{"compound": "NiSi", "space_group": "Pnma", "system": "Rh migration by the vacancy mechanism, starting from Rh on Si's site and a vacancy of Si, whose lowest pair has Rh moved to Ni's site, axes b < a < c", "method": "DFT (r2SCAN)", "remark": "not checked against measurements; an upper bound; activation energies built on it missed their lab check", "migration barrier Em (∥ [010]) [eV]": 1.38, "upper limit on the migration energy for diffusion in all three dimensions [eV]": 1.66, "highest saddle-point energy for solute jumps, relative to the most stable solute–vacancy pair [eV]": 1.25}
{"compound": "Ta", "space_group": "Im-3m", "system": "migration of the lithium interstitial", "method": "PBEsol on r2SCAN geometries", "remark": "not checked against measurements; too small to resolve in some methods; activation energies built on it missed their lab check", "barrier to long-range 3D migration [eV]": -0.01}
{"compound": "HfC", "space_group": "Fm-3m", "system": "gallium diffusion via vacancies, on C's site, paired with a vacancy of C", "method": "DFT (r2SCAN)", "remark": "not checked against measurements; activation energies built on it missed their lab check", "barrier to long-range 3D migration [eV]": 3.34, "highest saddle-point energy for solute jumps, relative to the most stable solute–vacancy pair [eV]": 2.22}
{"compound": "NbAl3", "space_group": "I4/mmm", "system": "K migration by the vacancy mechanism, on Al's site, paired with a vacancy of Al", "method": "PBEsol on r2SCAN geometries", "remark": "not checked against measurements; an upper bound; activation energies built on it missed their lab check", "Em in the (001) plane [eV]": 1.89, "upper limit on the migration energy for diffusion in all three dimensions [eV]": 2.41, "highest saddle-point energy for solute jumps, relative to the most stable solute–vacancy pair [eV]": 1.18}
{"compound": "Re", "space_group": "P63/mmc", "system": "magnesium diffusion via vacancies, on Re's site, paired with a vacancy of Re", "method": "RPBE on r2SCAN geometries", "remark": "not checked against measurements", "Em in the (001) plane [eV]": 1.61, "upper limit on the migration energy for diffusion in all three dimensions [eV]": 1.79, "highest saddle-point energy for solute jumps, relative to the most stable solute–vacancy pair [eV]": 0.77, "vacancy–solute binding energy, positive for attraction [eV]": 0.23}
{"compound": "W2C", "space_group": "P-31m", "system": "indium diffusion via vacancies, on W's site, paired with a vacancy of W", "method": "RPBE on r2SCAN geometries", "remark": "not checked against measurements; activation energies built on it missed their lab check", "Em in the (001) plane [eV]": 3.60, "upper limit on the migration energy for diffusion in all three dimensions [eV]": 3.87, "highest saddle-point energy for solute jumps, relative to the most stable solute–vacancy pair [eV]": 3.60}
{"compound": "TaC", "space_group": "Fm-3m", "system": "migration of the vanadium interstitial", "method": "RPBE on r2SCAN geometries", "remark": "not checked against measurements", "barrier to long-range 3D migration [eV]": 0.92, "formation energy of the highest transition state for V migration, referenced to bulk V [eV]": 8.50}
{"compound": "AlIr", "space_group": "Pm-3m", "system": "manganese diffusion via vacancies, on Al's site, paired with a vacancy of Al", "method": "DFT (r2SCAN)", "remark": "not checked against measurements; the ideal crystal is unstable in this method; activation energies built on it missed their lab check", "barrier to long-range 3D migration [eV]": 3.01, "highest saddle-point energy for solute jumps, relative to the most stable solute–vacancy pair [eV]": 3.01}
{"compound": "diffusion of the O self-interstitial along the Σ13 (510)[001] symmetric tilt grain boundary in rock-salt MgO", "system": "charge 0", "method": "DFT (r2SCAN)", "remark": "this method missed its lab check", "[1-50] migration barrier [eV]": 2.79}
{"compound": "wurtzite BeO", "space_group": "P63mc", "system": "Na migration by the vacancy mechanism, path: the lowest for long-range travel within one plane, on Be's site, paired with a vacancy of Be, charge -3", "method": "hybrid DFT (HSE06)", "remark": "the pair may not be bound; not checked against measurements", "diffusion energy barrier [eV]": 1.92, "ΔVm (> 0 if the migration barrier rises under compression) [Å³]": 2.0, "slope of migration energy vs. tensile biaxial strain in the (001) plane [meV/%]": -96, "lower limit over orientations of the slope of hopping barrier versus tensile strain, uniaxial loading along [100] [meV/%]": -86, "maximum strain derivative of the migration barrier over orientations, uniaxial stress along [100] (tensile strain positive) [meV/%]": 4}
{"compound": "AlRu", "space_group": "Pm-3m", "system": "potassium diffusion via vacancies, on Ru's site, paired with a vacancy of Ru", "method": "DFT (r2SCAN)", "remark": "not checked against measurements; an upper bound; activation energies built on it missed their lab check", "barrier to long-range 3D migration [eV]": 2.48, "highest saddle-point energy for solute jumps, relative to the most stable solute–vacancy pair [eV]": 0.50}
{"compound": "the Si adatom on Ni/Si-terminated δ-Ni2Si(101)", "system": "ideal cut, lowest-energy termination", "method": "RPBE", "remark": "the same calculation in r2SCAN missed its lab check on pure metals' adatoms; a lower path may exist", "migration energy Em for motion across [010] [eV]": 1.22, "diffusion activation energy Q = E_f + Em across [010], stoichiometric crystal at 300 °C [eV]": 1.53}